GeSn$_{3}$O$_{8}$ (P2/m), neutral vacancy on the tin sublattice (site 1 of 2), 48-atom simulation cell | PBE (remark: doubtful: the moment doesn't fit the electron count, so bands are partly filled on this k-mesh) | total magnetic moment per cell: 3.886 μ_B | maximum atom-resolved spin moment: 0.411 μ_B
SnSiGe$_{2}$ (P3m1), antimony dopant on a germanium site (site 1 of 6), 1 out of 18 | r2SCAN (remark: doubtful) | total magnetic moment per cell: 0.176 μ_B | maximum atom-resolved spin moment: 0.011 μ_B
Cs$_{2}$SiF$_{6}$ (Fm$\bar{3}$m), antimony dopant on a silicon site, 1 out of 4 | r2SCAN | total magnetic moment per cell: 1 μ_B | maximum atom-resolved spin moment: 0.166 μ_B
AlGaN2 (P-4m2), neutral Ga vacancy, 32-atom cell | r2SCAN+D3(BJ)-ATM (remark: doubtful: the cell, or its vacuum, may be too small for this result) | total magnetic moment per cell: 1 μ_B | maximum atom-resolved spin moment: 0.361 μ_B
Al$_{5}$InN$_{6}$ (P3m1), carbon dopant on a nitrogen site (site 4 of 6), x_C = 5.56% | PBEsol | total magnetic moment per cell: 1.001 μ_B | maximum atom-resolved spin moment: 0.249 μ_B
t-ZrO$_{2}$, niobium dopant on a zirconium site, 1 out of 8 | r2SCAN | total magnetic moment per cell: 1 μ_B | maximum atom-resolved spin moment: 0.465 μ_B
Zn$_{3}$CdO$_{4}$ (P3m1), neutral vacancy on the cadmium sublattice (site 2 of 2), 48-atom simulation cell | PBE (remark: doubtful: the moment doesn't fit the electron count, so bands are partly filled on this k-mesh) | total magnetic moment per cell: 1.75 μ_B | maximum atom-resolved spin moment: 0.371 μ_B
Se (P3$_{1}$21), neutral selenium vacancy, 27-atom simulation cell | PBE+U (remark: doubtful: the moment doesn't fit the electron count, so bands are partly filled on this k-mesh) | total magnetic moment per cell: 0.503 μ_B | maximum atom-resolved spin moment: 0.060 μ_B
2H-PbI$_{2}$ (P$\bar{3}$m1), gallium dopant on a lead site, biaxial ε$_{∥}$ = -0.75% on (0001), doping level 1/9 | PBE+D3(BJ) | total magnetic moment per cell: 0.991 μ_B | maximum atom-resolved spin moment: 0.288 μ_B
Sn$_{2}$SSe$_{3}$ (P3m1), bismuth dopant on a tin site (next to 6 Se), x_Bi = 12.5% | HSE06 (remark: doubtful) | total magnetic moment per cell: 0.500 μ_B | maximum atom-resolved spin moment: 0.052 μ_B
Al$_{3}$YO$_{6}$ (C2/m), neutral vacancy on the aluminum sublattice (6-fold site), 30-atom simulation cell | PBEsol | total magnetic moment per cell: 3 μ_B | maximum atom-resolved spin moment: 0.250 μ_B
ReCsO$_{4}$ (Fddd), tungsten dopant on a rhenium site, 1 out of 4 | PBE | total magnetic moment per cell: 1 μ_B | maximum atom-resolved spin moment: 0.201 μ_B
HfSSe (P$\bar{3}$m1), germanium dopant on a hafnium site (next to 6 S), 1 out of 8 | r2SCAN+D3(BJ) | total magnetic moment per cell: 0.001 μ_B | maximum atom-resolved spin moment: 0.000 μ_B
ZrHfO$_{4}$ (P$\bar{4}$2$_{1}$m), neutral vacancy on the zirconium sublattice, 24-atom simulation cell | r2SCAN | total magnetic moment per cell: 2 μ_B | maximum atom-resolved spin moment: 0.630 μ_B
Al$_{2}$GaP$_{3}$ (P3m1), germanium dopant on a gallium site, x_Ge = 25% | r2SCAN (remark: doubtful) | total magnetic moment per cell: 0.444 μ_B | maximum atom-resolved spin moment: 0.068 μ_B
Mg2TiGeO6 (R3), neutral Ti vacancy, 40-atom cell | PBEsol | total magnetic moment per cell: 4 μ_B | maximum atom-resolved spin moment: 0.517 μ_B
Mo$_{3}$WO$_{12}$ (Pm), phosphorus dopant on an oxygen site (site 4 of 12), x_P = 4.17% | rVV10 | total magnetic moment per cell: 1 μ_B | maximum atom-resolved spin moment: 0.283 μ_B
Ge$_{3}$Si$_{3}$N$_{8}$ (C2), boron dopant on a germanium site (site 1 of 2), 1 out of 6 | WC | total magnetic moment per cell: 1 μ_B | maximum atom-resolved spin moment: 0.043 μ_B
SrBa$_{3}$Li$_{2}$Na$_{2}$H$_{12}$ (P$\bar{4}$m2), lead dopant on a lithium site, 1 out of 4 | PBE+D3(BJ) (remark: doubtful: the moment doesn't fit the electron count, so bands are partly filled on this k-mesh) | total magnetic moment per cell: 0.711 μ_B | maximum atom-resolved spin moment: 0.047 μ_B
AlInN$_{2}$ (Cm), neutral vacancy on the indium sublattice, (10$\bar{1}$0) biaxial strain ε = +1% (indexed on the ordered crystal's axes), 32 atoms per cell | PBEsol | total magnetic moment per cell: 3 μ_B | maximum atom-resolved spin moment: 0.458 μ_B
Al$_{3}$GaIn$_{2}$N$_{6}$ (Cm), carbon dopant on a nitrogen site (next to 3 Al and 1 In), 1 out of 18 | PBEsol+D3(BJ) | total magnetic moment per cell: 1 μ_B | maximum atom-resolved spin moment: 0.379 μ_B
Li2TaNbO6 (R3), neutral Ta vacancy, 40-atom cell | LAK | total magnetic moment per cell: 5 μ_B | maximum atom-resolved spin moment: 0.903 μ_B
ilmenite-type ZnTiO3 (R-3), neutral Ti vacancy, 40-atom cell | PBE | total magnetic moment per cell: 3.999 μ_B | maximum atom-resolved spin moment: 0.454 μ_B
K2MnF4 (I4/mmm), neutral H interstitial, 28-atom cell | PBEsol | total magnetic moment per cell: 1 μ_B | maximum atom-resolved spin moment: 4.053 μ_B